r²SCAN with spin–orbit coupling gives Cr₂Pd₉Sb (P4/mmm, tetragonal) a magnetic anisotropy constant of -0.53 MJ/m³ and a magnetic anisotropy energy of -0.30 meV per magnetic atom.

r²SCAN with spin–orbit coupling gives Ta₅VSn₂ (P4̄m2, tetragonal) a magnetic anisotropy constant of -1.85 MJ/m³ and a magnetic anisotropy energy of -1.7 meV per magnetic atom.

r²SCAN with spin–orbit coupling predicts that Co₃Ni₃Pt (P6₃/m, hexagonal) has a magnetic anisotropy constant of 1.09 MJ/m³, a magnetic anisotropy energy of 0.091 meV per magnetic atom, a magnetic anisotropy field of 2.2 T, a magnetic hardness parameter of 0.95 and a bound on the energy product of 300 kJ/m³.

r²SCAN with spin–orbit coupling gives Ti₆Fe₅Ni (Cmmm, orthorhombic) a magnetic anisotropy constant of 0.039 MJ/m³ and a magnetic anisotropy energy of 0.0064 meV per magnetic atom.

r²SCAN with spin–orbit coupling predicts that NiIr₅ (Cmmm, orthorhombic) has a magnetic anisotropy constant of 0.078 MJ/m³ and a magnetic anisotropy energy of 0.040 meV per magnetic atom.

r²SCAN with spin–orbit coupling predicts that YTiMnGe2 (I-4m2) has a magnetic anisotropy constant of 0.16 MJ/m³ and a magnetic anisotropy energy of 0.095 meV per magnetic atom.

r²SCAN with spin–orbit coupling predicts that VSeS (R3̄m, rhombohedral) has a magnetic anisotropy constant of -1.50 MJ/m³ and a magnetic anisotropy energy of -0.54 meV per magnetic atom.

r²SCAN with spin–orbit coupling gives Co₂NiIr₃ (Cmmm, orthorhombic) a magnetic anisotropy constant of 5.34 MJ/m³ and a magnetic anisotropy energy of 0.84 meV per magnetic atom.

r²SCAN with spin–orbit coupling gives V₂RhPd (P4/mmm, tetragonal) a magnetic anisotropy constant of 0.40 MJ/m³ and a magnetic anisotropy energy of 0.068 meV per magnetic atom.

r²SCAN with spin–orbit coupling predicts that Fe₃Sn₂S₂ (R3̄m, rhombohedral) has a magnetic anisotropy constant of -0.15 MJ/m³ and a magnetic anisotropy energy of -0.037 meV per magnetic atom.

r²SCAN with spin–orbit coupling predicts that CrMnAs₂ (Pmma, orthorhombic) has a magnetic anisotropy constant of 0.10 MJ/m³, a magnetic anisotropy energy of 0.023 meV per magnetic atom, a magnetic anisotropy field of 0.23 T, a magnetic hardness parameter of 0.31 and a bound on the energy product of 168 kJ/m³.

r²SCAN with spin–orbit coupling gives CsGdO₂ (R3̄m, rhombohedral) a magnetic anisotropy constant of 0.063 MJ/m³ and a magnetic anisotropy energy of 0.030 meV per magnetic atom.